Simulation summary

According to r2SCAN+rVV10, a freestanding ZrO2 membrane with (-111) faces and 5 cation layers, derived from the monoclinic P21/c polymorph (2×1 in-plane supercell, unpassivated) (remark: the same calculation in HSE06 missed its lab check; the k-mesh can miss a band edge) has a depth of the bulk valence band maximum below the average of the two surface vacuum levels of 7.16 eV.
At the r2SCAN-D4//ωB97X-D3(BJ) level, the gas-phase dissociative ionization e⁻ + CoCl2(NMe3) → CoCl(NMe3)⁺ + Cl + 2 e⁻ (remark: not checked against measurements) shows an Eth (thermochemical, 0 K) of 10.83 eV.
According to ωB97M-V//ωB97X-D3(BJ), gaseous TiCpH2 (name: (cyclopentadienyl)dihydridotitanium) has a proportion of Ti 3d character in the vertically ionised molecular orbital of 82 %, a proportion of Ti 4s character in the vertically ionised molecular orbital of 8 %, a proportion of the orbital vacated on vertical ionisation lying outside the occupied shells of the free atoms of 4 % and a root-mean-square radius of the orbital emptied on vertical ionisation of 1.2 Å.
According to B2GP-PLYP-D3(BJ)//ωB97X-D3(BJ), gaseous LaCp2 (name: bis(cyclopentadienyl)lanthanum) (remark: not checked against measurements; a ground state's spin is unsure) has an EA (adiabatic) of 0.44 eV.
At the RPBE + harmonic transition-state theory on rescaled r2SCAN geometries and vibrations level, Cl migration by the interstitial mechanism in NiSi (space group Pnma) (at rest Cl takes a site of Si and pushes that atom out, in the fastest direction, along [010]) (remark: not checked against measurements; the small cell strains the interstitial, raising its energy; the small cell strains the saddle, raising its energy; one saddle of the network is mostly a move of host atoms, with an assumed prefactor; an unconverged hop may be higher; a lower path may have been missed; most of the impurity would be trapped at vacancies, so a measured diffusivity would be lower; reaching this path from the most stable site may cost more) shows a log10 of the diffusion coefficient in m²/s at 100 °C of -26.4, a log10 of the diffusion coefficient in m²/s at 400 °C of -17.7, a log10 of the diffusion coefficient in m²/s at 800 °C of -13.6, an activation energy for diffusion from the Arrhenius slope at 400 °C of 1.47 eV and a base-10 logarithm of the Arrhenius prefactor for diffusion in m²/s at 400 °C of -6.7.
According to B2GP-PLYP-D3(BJ)//ωB97X-D3(BJ), the gas-phase dissociative ionization e⁻ + IrCp(C2H4)(CO) → Ir(C2H4)(CO) + Cp⁺ + 2 e⁻ (remark: not checked against measurements) has an Eth (thermochemical, 0 K) of 12.61 eV.
According to ωB97M-V//ωB97X-D3(BJ), gaseous Fe(allyl)2⁻ (quartet, anion of: bis(allyl)iron) (remark: a ground state's spin is unsure) has a relative electronic energy of the doublet state (quartet = 0) of 0.27 eV.
At the r2SCAN+rVV10 level, the etch step (*O)SiF3 + HCl(g) → *OH + SiClF3(g) (HCl breaking the last Si-O back bond; once the site has reacted with 2 HF) on low-cristobalite SiO2(101) surface with 4.9 F per 100 Å² (1.63 nm² surface cell) shows a new O-H bond length in the product of 0.97 Å.
According to DFT-PBEsol, a single Ru adatom on Ga-substituted Mo(110) (Ga in 1/4 of the top layer) (remark: not checked against measurements; the added element's arrangement is assumed) has a lowest-barrier direction's hop activation energy of 1.017 eV and an exchange diffusion barrier with a surface atom of 0.816 eV.
At the r2SCAN+rVV10 level, the reaction Ga(acac)2* + F* + Sn(acac)2(g) → Ga(acac)3* + SnF(acac)(g) at a top Ga atom (originally bonded to 3 F and 2 O) on fluorinated β-Ga2O3 (010) surface with an F coverage of 11.6 nm⁻² (1.37 nm² surface cell) (remark: not checked against measurements; a state may be metastable; crowded by its periodic images; the surface is metastable, as it has a lower form) shows a ΔE_rxn for the ligand-uptake step of 0.39 eV.
At the PBEsol ΔSCF on r2SCAN+rVV10 geometries level, a surface Si atom (bonded to 4 N; 3.2 Å below the surface's top heavy atom; one of 6 alike) of β-Si3N4(10-10) surface with 4.5 NH2 and 4.5 NH groups per nm² (remark: its lab check passed, but had no case like this) shows a Si 2p3/2 CEBE (vs. vacuum, calibrated to one measured line) of 105.42 eV.
According to r2SCAN+rVV10, the reaction SiH2* → SiH* + H* (decomposition of an adsorbed fragment; the group's H moves to a surface Si atom that is two bonds from its site) bridging the two atoms of one dimer (Si and Si) on Si(001)-2×1 surface with a single subsurface P atom beneath the reactive site, otherwise clean (2.36 nm² surface cell) has a d(H–Si) at the TS (bond formed) of 1.79 Å, a transition-state interatomic distance of the Si–H bond broken in the reaction of 1.74 Å and a lower-bound estimate of the transition structure's imaginary frequency of 574 cm⁻¹.
According to rev-vdW-DF2, gaseous C9H18N3O6Sb (SMILES CN(C)C(=O)[O][Sb]([O]C(=O)N(C)C)[O]C(=O)N(C)C) (from the crystal with space group P21/c, 4 formula units per primitive cell) has a dipole moment of 3.37 D and a d_avg(Sb–O) of 2.151 Å.
At the PBE0-D3(BJ) level, gaseous NbCl4(NCO) shows a dipole moment of 0.27 D, a highest occupied molecular orbital (HOMO) energy of -9.08 eV, a theoretical energy difference between the LUMO and the HOMO of 4.90 eV, a zero-point vibrational correction of 49.7 kJ mol⁻¹, a S°_298 of 433 J/(mol K) and a harmonic ν̃ of the most intense IR band of 2327 cm⁻¹.
According to a mean-field microkinetic model on optB88-vdW//rev-vdW-DF2 (worse than guessing on published processes), thermal ALD of RuAl on Al-terminated RuAl(100) from RuCl4, then AlH3(N(CH3)3) (doses: 10 Pa for 2 s then 100 Pa for 10 s, with 5 s purges) (remark: this model missed its lab check; growth from the precursor alone may be false; some by-products' volatility is assumed; growth, off the film's composition; the co-reactant alone keeps depositing its own metal) has a net Al GPC at 200 °C of 0.52 atoms/nm² and a net Ru GPC at 200 °C of 4.2 atoms/nm².
At the r2SCAN with semicore states level, a Zn atom (bonded to 4 O at 1.90 to 2.04 Å) in amorphous In-Ga-Zn-O (In:Ga:Zn = 1:1:2) (quenched sample no. 2, free of defects) (remark: such values missed their lab check; a learned potential made the glass; the sign means little, as η is near 1) shows a zinc-67 quadrupolar coupling C_Q of 17.7 MHz.
According to r2SCAN+rVV10//rev-vdW-DF2, CH3C(N)CHO adsorbed on the Cu (111) facet (remark: the same calculation in rev-vdW-DF2 missed its lab check) has an E_form using CH4, NH3, H2O and H2 gases as references of 4.43 eV.
At the detailed balance with unit sticking on rev-vdW-DF2 level, CH3CH(CH3)NCHCHNC(CH2)CH3 adsorbed on Al/Ni-terminated NiAl(110) (remark: this method missed its lab check on binding energies) shows a desorption rate constant at 200 °C, log10(k/s⁻¹) of -5.8, a desorption rate constant at 300 °C, log10(k/s⁻¹) of -1.1 and a desorption rate constant at 400 °C, log10(k/s⁻¹) of 2.1.
At the hybrid DFT (HSE06) level, a vacancy on the germanium sublattice in zinc-blende SiGe (space group F-43m) (ordered-alloy cell, N↑ − N↓ equivalent to 0 μB with defect charge 0 and 1 μB with defect charge -1) (remark: the same atoms are lower as another defect; the spin is unsure; such values missed their lab check) shows a luminescence band width at 0 K for capture of an electron by the defect with charge 0 of 0.11 eV and an emission linewidth at 0 K for hole capture by the -1 charge state of 0.08 eV.
According to B2GP-PLYP-D3(BJ)//ωB97X-D3(BJ), the electron-induced heterolytic cleavage TaF5(OH2) → TaF4(OH2)⁺ + F⁻ in the gas phase (remark: not checked against measurements) has an Eth (thermochemical, 0 K) of 9.49 eV.
According to r2SCAN+rVV10, an R-stacked bilayer of trigonal prismatic WSe2 with the top-layer anions directly above the bottom-layer metal atoms (anion sites in capitals, lowest plane first, at a biaxial strain of +1%) (remark: not checked against measurements) has an electron transfer from the bottom layer to the top layer of 1.52 ×10¹² cm⁻².
At the TASK on r2SCAN+rVV10 geometries level, a (001)-oriented SrRuO3/P4mm-PbTiO3/SrRuO3 heterostructure with SrO-terminated electrodes under short-circuit boundary conditions (17-cation-layer film, TiO2 termination, biaxial epitaxial strain of -3%, SrRuO3 (cubic perovskite) strained to the film lattice, abrupt monodomain model) (remark: the same calculation in r2SCAN+rVV10 missed its lab check; sensitive to spin; carriers spilled into the film in r2SCAN+rVV10, so barriers and fields reflect a pinned band edge, not the interface; includes any change in the interface's bonding) shows a change in electron Schottky barrier height on polarization reversal (P away from minus toward the electrode) of 3.19 eV.
At the transition-state theory on rev-vdW-DF2//r2SCAN+rVV10 (no better than guessing on published processes) level, the initial uptake of RuO4 after the inhibitor pivalic acid (100 Pa; a full layer wherever it stays) on pristine TiN(100) compared to amorphous Si3N4 bearing NH2 (4.3 nm⁻²) and NH (4.3 nm⁻²) (precursor supplied at 10 Pa) (remark: this method missed its lab check on sticking probabilities; first steps on ideal surfaces, not a film's selectivity; one patch of a glass that a learned potential made; the slab has a lower form; this approach missed its lab check on selectivity; uptake on Si3N4 is rough; uptake on TiN(100) is rough) shows a log₁₀(r(TiN(100))/r(Si3N4)), T = 150 °C of 2.3, a log₁₀(r(TiN(100))/r(Si3N4)), T = 250 °C of 1.7 and a log₁₀(r(TiN(100))/r(Si3N4)), T = 350 °C of 1.0.
At the HISS level, interstitial C near the interface of SiO2 on the polar faces of 4H-SiC (6.1 Å into the 4H-SiC from interface 2, the C face, (000-1), of 4H-SiC against SiO2, bonded to 1 C + 2 Si at charge +2, bonded to 4 Si at charge -2) (remark: one site in one model; a lower state of another sort isn't counted; the same calculation in HSE06 missed its lab check) shows a +2/+1 trap level above the valence band edge of 4H-SiC of 0.95 eV.
According to r2SCAN-D4/SMD//B3LYP-D4, the GeH2(SiH3)-SiH3 + HO2⁻ reaction in aqueous solution (Ge–Si bond oxidation, SiGe cluster model) (1 further explicit water, etchant at 1 mol/L, multistep oxidation) (remark: this method missed its lab check; with so few waters the separated reactants lie too high, so the etchant seems too reactive; ωB97M-V's barriers for Ge and SiGe are far above those from measured etch rates) has a ΔG‡(25 °C, largest rise from reactants or any earlier minimum) of 28.6 kJ mol⁻¹ and a per-bond log10 TST rate (rate in s⁻¹) for 1 M etchant at T = 25 °C of 7.8.
At the r2SCAN+rVV10 level, a lone Rh adatom on stepped Ru(0001) at the B step (triangular microfacet) (remark: this method missed its lab check on metal adatoms; the slab's magnetism may be an artefact) shows an adatom binding energy at the foot of the step, relative to the free atom (negative if bound) of -5.578 eV.
At the rev-vdW-DF2 level, SiH3SiHSiH3/IrSi(011), Si-terminated, axes b < a < c (remark: this method missed its lab check; an adsorbate has partly split; some starts fell apart, so it may be short-lived) shows a ΔE_form (ref. SiH4(g) and H2(g)) of -2.16 eV.
At the r2SCAN+rVV10 level, the reaction Al(CH3)3(g) → Al(CH3)2* + CH3* (dissociative adsorption) at two atoms of one trimer (bare As and bare As) on bare GaAs(111)B-(2×2) (1.66 nm² surface cell) shows a ZPE correction to the activation barrier, relative to the adsorbed state of 0.00 eV, a zero-point energy correction to the transition-state energy relative to the separated reactants of 0.04 eV, a ZPE(adsorbed state before reaction) − ZPE(separated reactants) of 0.03 eV and a difference in zero-point energy between the product and the separated reactants (product minus reactants) of 0.10 eV.
At the PBE0-D3(BJ)//ωB97X-D3(BJ) level, the gas-phase dissociative electron attachment e⁻ + SnCl2(OH)2 → SnCl(OH)2 + Cl⁻ (remark: not checked against measurements) shows an Eth (thermochemical, 0 K) of 0.07 eV.
According to ωB97M-V/SMD//B3LYP-D4 with 12 explicit outer waters, C7H4O3(2−) (solvent: water) (singlet; ligand, in any protonation state: salicylate) has an average net IAO charge on all outer waters combined of -0.62 e.
According to rev-vdW-DF2, the reaction SiHCH3* → CH3* + SiH* on Ni(111) (remark: not checked against measurements) has a reaction energy with each species adsorbed separately of 0.43 eV.
At the ωB97X-D3(BJ) level, the gas-phase ScBr3 + SiH3 → ScBr2 + SiH3Br abstraction transition state (doublet PES) shows a d(Sc–Br) of the breaking bond of 2.62 Å, a Mayer bond order (MBO) of the Sc–Br bond being broken of 0.58, a r_Si–Br (forming bond) of 2.47 Å and a forming-bond Si-Br Mayer BO of 0.66.